{"formula": "Hf on Ga's site with added H near the interface of amorphous HfO2 on amorphous InGa3Zn2O8", "case": "2.8 Å into the amorphous InGa3Zn2O8 from interface 1", "xc": "HISS", "remark": "one site in one model; shallow levels aren't counted; includes a wider rearrangement of the stack", "stable charge across the gap of amorphous InGa3Zn2O8 [e]": 2}